DFT results

r²SCAN gives Pt at the Σ9 symmetric tilt boundary with GB plane (114) and tilt axis [1-10] in bcc Mo (substituting on the most compressed Mo site, one solute atom per 0.84 nm²) (remark: this method missed its lab check) a solute binding energy relative to a substitutional site in bulk Mo, negative if bound of -1.40 eV.